DFT results

At the HSE06 on r2SCAN geometries level, a Zn atom (bonded to 4 O at 1.88 to 2.28 Å) in amorphous Ga-Zn mixed oxide with a molar Ga-to-Zn ratio of 1:1 (quenched structure 4, no defects) (remark: such values missed their lab check; a learned potential made the glass) shows a quadrupole coupling C_Q of ⁶⁷Zn of 36.0 MHz.

At the HSE06 on r2SCAN geometries level, a Zn atom (bonded to 4 O at 1.96 to 1.99 Å) in amorphous oxide with a metal composition of In:Ga:Zn = 1:3:6 (quenched structure 7, no defects) (remark: such values missed their lab check; a learned potential made the glass) shows a quadrupole coupling C_Q of ⁶⁷Zn of -12.4 MHz.

At the HSE06 on r2SCAN geometries level, a Zn atom (bonded to 4 O; to 5 O without the defect; 2.53 Å from the defect) at an O vacancy (charge +2; the missing O was bonded to 2 Ga and 2 Zn; nearest metals Ga at 1.9 Å, Zn at 2.4 Å, Ga at 2.4 Å, Zn at 2.5 Å and Zn at 3.6 Å) in amorphous In-Ga-Zn oxide (In:Ga:Zn = 2:1:3) (remark: such values missed their lab check; a learned potential made the glass; includes a lasting rearrangement of the glass) shows a quadrupole coupling C_Q of ⁶⁷Zn of 25.4 MHz.

According to DFT-r2SCAN, a Zn atom (bonded to 4 O at 1.97 to 2.06 Å) in amorphous Ga-Zn mixed oxide with a molar Ga-to-Zn ratio of 5:1 (quenched structure 3, no defects) (remark: such values missed their lab check; a learned potential made the glass) has a quadrupole coupling C_Q of ⁶⁷Zn of -17.5 MHz and a field-gradient asymmetry η of 0.56.

At the DFT-r2SCAN level, a Zn atom (bonded to 4 O; 3.18 Å from the defect) at an O vacancy holding one H (charge -1; as H on metal; the missing O was bonded to 4 Zn; nearest metals Zn at 1.7 Å, Zn at 1.7 Å, Zn at 1.9 Å, Zn at 2.3 Å and Zn at 3.2 Å) in amorphous In-Zn oxide (In:Zn = 1:2) (remark: such values missed their lab check; a learned potential made the glass; it may ionize in a larger cell; metals trap two of the electrons, and in HSE06 such forms are almost never as stable as charge +1) shows a quadrupole coupling C_Q of ⁶⁷Zn of -21.1 MHz and a field-gradient asymmetry η of 0.12.

At the HSE06 on r2SCAN geometries level, a Zn atom (bonded to 3 O; to 4 O without the defect; 2.42 Å from the defect) at an O vacancy (charge 0; the missing O was bonded to 3 In and 1 Zn; nearest metals In at 1.8 Å, In at 2.1 Å, Zn at 2.4 Å, In at 2.4 Å and Ga at 2.9 Å) in amorphous oxide with a metal composition of In:Ga:Zn = 3:1:1 (remark: such values missed their lab check; a learned potential made the glass) shows a quadrupole coupling C_Q of ⁶⁷Zn of 54.3 MHz.

According to HSE06 on r2SCAN geometries, a Zn atom (bonded to 4 O; 3.59 Å from the defect) at an O vacancy holding one H (charge -1; as H on metal; the missing O was bonded to 3 Ga; nearest metals Ga at 1.5 Å, Ga at 1.9 Å, Ga at 2.0 Å, Zn at 2.5 Å and Zn at 3.4 Å) in amorphous Ga-Zn mixed oxide with a molar Ga-to-Zn ratio of 1:2 (remark: such values missed their lab check; a learned potential made the glass; it may ionize in a larger cell; metals trap two of the electrons, and in HSE06 such forms are almost never as stable as charge +1; the sign means little, as η is near 1) has a quadrupole coupling C_Q of ⁶⁷Zn of 24.8 MHz.

According to LAK on r2SCAN geometries, a Zn atom (with a share of the trapped electrons; neighbours O at 1.98, 2.00 and 2.04 Å; nearest metal In at 2.58 Å; 2.99 Å from the defect) at interstitial H (charge -1; as a hydroxyl; nearest metals In at 2.5 Å, In at 2.6 Å, In at 2.6 Å, Ga at 2.7 Å and Zn at 3.0 Å) in amorphous oxide with a metal composition of In:Ga:Zn = 5:1:3 (remark: such values missed their lab check; a learned potential made the glass; it may ionize in a larger cell; metals trap two of the electrons, and in HSE06 such forms are almost never as stable as charge +1; the sign means little, as η is near 1) has a quadrupole coupling C_Q of ⁶⁷Zn of 11.5 MHz and a field-gradient asymmetry η of 1.

At the DFT-r2SCAN level, a Zn atom (bonded to 5 O; to 4 O without the defect; 3.70 Å from the defect) at an O vacancy holding one H (charge +1; as H on metal; the missing O was bonded to 2 Ga and 1 Zn; nearest metals Ga at 1.8 Å, Zn at 2.0 Å, Ga at 2.8 Å, Zn at 3.3 Å and Ga at 3.5 Å) in amorphous oxide with a metal composition of In:Ga:Zn = 1:3:2 (remark: such values missed their lab check; a learned potential made the glass; includes a lasting rearrangement of the glass) shows a quadrupole coupling C_Q of ⁶⁷Zn of -19.4 MHz and a field-gradient asymmetry η of 0.47.

At the DFT-r2SCAN level, a Zn atom (bonded to 4 O at 1.88 to 2.16 Å) in amorphous oxide with a metal composition of In:Ga:Zn = 3:2:1 (quenched structure 4, no defects) (remark: such values missed their lab check; a learned potential made the glass) shows a quadrupole coupling C_Q of ⁶⁷Zn of 30.9 MHz and a field-gradient asymmetry η of 0.53.

According to DFT-r2SCAN, a Zn atom (bonded to 4 O; 3.60 Å from the defect) at interstitial H (charge +1; as a hydroxyl; nearest metals Zn at 2.4 Å, Zn at 2.5 Å, In at 2.6 Å, In at 2.7 Å and In at 2.7 Å) in amorphous In-Zn oxide (In:Zn = 1:3) (remark: such values missed their lab check; a learned potential made the glass) has a quadrupole coupling C_Q of ⁶⁷Zn of 20.0 MHz and a field-gradient asymmetry η of 0.43.

According to LAK on r2SCAN geometries, a Zn atom (bonded to 3 O and 1 H; to 4 O without the defect; 1.61 Å from the defect) at an O vacancy holding one H (charge +1; as H on metal; the missing O was bonded to 4 Zn; nearest metals Zn at 1.6 Å, Zn at 2.0 Å, Zn at 2.1 Å, Zn at 2.9 Å and Zn at 3.5 Å) in amorphous Ga-Zn mixed oxide with a molar Ga-to-Zn ratio of 1:5 (remark: such values missed their lab check; a learned potential made the glass) has a quadrupole coupling C_Q of ⁶⁷Zn of -24.2 MHz.

At the HSE06 on r2SCAN geometries level, a Zn atom (bonded to 4 O at 1.93 to 2.07 Å) in amorphous In-Zn mixed oxide with a molar In-to-Zn ratio of 2:1 (quenched structure 3, no defects) (remark: such values missed their lab check; a learned potential made the glass) shows a quadrupole coupling C_Q of ⁶⁷Zn of 26.7 MHz.

According to HSE06 on r2SCAN geometries, a Zn atom (bonded to 5 O at 1.90 to 2.43 Å) in amorphous oxide with a metal composition of In:Ga:Zn = 1:1:4 (quenched structure 5, no defects) (remark: such values missed their lab check; a learned potential made the glass) has a quadrupole coupling C_Q of ⁶⁷Zn of 28.9 MHz.

At the DFT-r2SCAN level, a Zn atom (bonded to 5 O; 3.65 Å from the defect) at an O vacancy with one H 2.0 Å away (charge -1; as H on metal; the missing O was bonded to 1 In, 1 Ga and 1 Zn; the metals nearest to the vacant site are Zn at 1.6 Å, Ga at 1.7 Å, In at 2.3 Å, Zn at 3.4 Å and In at 3.4 Å) in amorphous oxide with a metal composition of In:Ga:Zn = 5:1:6 (remark: such values missed their lab check; a learned potential made the glass; it may ionize in a larger cell; metals trap two of the electrons, and in HSE06 such forms are almost never as stable as charge +1) shows a quadrupole coupling C_Q of ⁶⁷Zn of -14.6 MHz and a field-gradient asymmetry η of 0.80.

According to HSE06 on r2SCAN geometries, a Zn atom (bonded to 4 O and 1 H; to 4 O without the defect; 1.76 Å from the defect) at interstitial H (charge -1; as H on metal; nearest metals Ga at 1.6 Å, Zn at 1.8 Å, Ga at 3.0 Å, Ga at 3.1 Å and Ga at 3.2 Å) in amorphous Ga-Zn mixed oxide with a molar Ga-to-Zn ratio of 2:1 (remark: such values missed their lab check; a learned potential made the glass; usually not the lowest form at this charge; includes a lasting rearrangement of the glass) has a quadrupole coupling C_Q of ⁶⁷Zn of 20.3 MHz.

At the HSE06 on r2SCAN geometries level, a Zn atom (bonded to 4 O; 2.58 Å from the defect) at an O vacancy with one H 5.5 Å away (charge +1; as H on metal; the missing O was bonded to 1 In and 2 Ga; the metals nearest to the vacant site are Ga at 1.8 Å, Ga at 2.1 Å, In at 2.3 Å, Ga at 2.8 Å and Ga at 3.3 Å) in amorphous oxide with a metal composition of In:Ga:Zn = 2:3:1 (remark: such values missed their lab check; a learned potential made the glass; the sign means little, as η is near 1) shows a quadrupole coupling C_Q of ⁶⁷Zn of 18.9 MHz.

At the DFT-r2SCAN level, a Zn atom (bonded to 4 O; 3.71 Å from the defect) at an O vacancy with one H 2.3 Å away (charge -1; as H on metal; the missing O was bonded to 1 In and 4 Zn; the metals nearest to the vacant site are Zn at 1.5 Å, Zn at 1.7 Å, Zn at 2.0 Å, Zn at 2.4 Å and In at 2.4 Å) in amorphous In-Zn oxide (In:Zn = 1:5) (remark: such values missed their lab check; a learned potential made the glass; it may ionize in a larger cell; metals trap two of the electrons, and in HSE06 such forms are almost never as stable as charge +1) shows a quadrupole coupling C_Q of ⁶⁷Zn of -27.3 MHz and a field-gradient asymmetry η of 0.70.

At the HSE06 on r2SCAN geometries level, a Zn atom (bonded to 4 O; 3.80 Å from the defect) at an O vacancy (charge +2; the missing O was bonded to 2 In and 1 Zn; nearest metals In at 1.7 Å, In at 2.4 Å, Zn at 2.8 Å, Ga at 3.1 Å and Zn at 3.5 Å) in amorphous oxide with a metal composition of In:Ga:Zn = 2:1:2 (remark: such values missed their lab check; a learned potential made the glass) shows a quadrupole coupling C_Q of ⁶⁷Zn of -17.8 MHz.

At the HSE06 on r2SCAN geometries level, a Zn atom (bonded to 4 O; 3.51 Å from the defect) at an O vacancy (charge 0; the missing O was bonded to 2 In and 2 Zn; nearest metals Zn at 1.6 Å, In at 1.9 Å, In at 2.4 Å, Zn at 2.6 Å and Ga at 3.3 Å) in amorphous In-Ga-Zn oxide (In:Ga:Zn = 1:1:2) (remark: such values missed their lab check; a learned potential made the glass) shows a quadrupole coupling C_Q of ⁶⁷Zn of -18.1 MHz.

According to HSE06 on r2SCAN geometries, a Zn atom (bonded to 4 O; 2.69 Å from the defect) at an O vacancy holding one H (charge -1; as H on metal; the missing O was bonded to 2 In and 2 Zn; nearest metals In at 1.7 Å, In at 2.1 Å, Zn at 2.3 Å, Zn at 2.3 Å and In at 3.2 Å) in amorphous In-Ga-Zn oxide (In:Ga:Zn = 4:2:3) (remark: such values missed their lab check; a learned potential made the glass; metals trap two of the electrons, and in HSE06 such forms are almost never as stable as charge +1) has a quadrupole coupling C_Q of ⁶⁷Zn of 26.8 MHz.

According to DFT-r2SCAN, a Zn atom (neighbours O at 1.91, 2.02, 2.16 and 2.16 Å; H at 1.73 Å; nearest metal In at 2.98 Å; 1.73 Å from the defect) at an O vacancy with one H 3.6 Å away (charge -1; as H on metal; the missing O was bonded to 2 In, 1 Ga and 1 Zn; the metals nearest to the vacant site are Zn at 1.8 Å, In at 1.8 Å, Zn at 2.5 Å, In at 2.7 Å and In at 3.5 Å) in amorphous oxide with a metal composition of In:Ga:Zn = 4:1:1 (remark: such values missed their lab check; a learned potential made the glass; it may ionize in a larger cell; metals trap two of the electrons, and in HSE06 such forms are almost never as stable as charge +1; the sign means little, as η is near 1) has a quadrupole coupling C_Q of ⁶⁷Zn of 19.1 MHz and a field-gradient asymmetry η of 0.89.

At the LAK on r2SCAN geometries level, a Zn atom (bonded to 4 O; 3.26 Å from the defect) at an O vacancy with one H 4.2 Å away (charge +1; as H on metal; the missing O was bonded to 3 In and 1 Zn; the metals nearest to the vacant site are In at 2.0 Å, In at 2.3 Å, In at 2.5 Å, Zn at 2.6 Å and Zn at 2.6 Å) in amorphous In-Zn mixed oxide with a molar In-to-Zn ratio of 1:1 (remark: such values missed their lab check; a learned potential made the glass) shows a quadrupole coupling C_Q of ⁶⁷Zn of -19.9 MHz.

At the DFT-r2SCAN level, a Zn atom (bonded to 4 O; 3.02 Å from the defect) at an O vacancy holding two H (charge 0; as two H on metals; the missing O was bonded to 1 In, 1 Ga and 1 Zn; nearest metals Ga at 1.7 Å, Zn at 2.0 Å, In at 2.6 Å, Zn at 3.0 Å and In at 3.6 Å) in low-density amorphous InGaZnO4 (5.24 g/cm³) (remark: such values missed their lab check; a learned potential made the glass; includes a lasting rearrangement of the glass) shows a quadrupole coupling C_Q of ⁶⁷Zn of 26.7 MHz and a field-gradient asymmetry η of 0.62.